Computed values

clean Ge(001)-2×1, reaction H2Se(g) → SeH* + H* (dissociative adsorption) at neighbouring atoms of two dimers in one row (bare Ge and bare Ge), 2.56 nm² cell
functional: transition-state theory on HSE06-D3(BJ)//r2SCAN+rVV10
remark: r2SCAN+rVV10 missed its lab check on barriers
log10 of the rate constant of crossing the barrier in s⁻¹ (from the adsorbed state, 300 °C): 11.4
log10 of the rate constant of crossing the barrier in s⁻¹ (from the adsorbed state, 400 °C): 11.5
log10 of the rate constant of crossing the barrier in s⁻¹ (from the adsorbed state, 500 °C): 11.6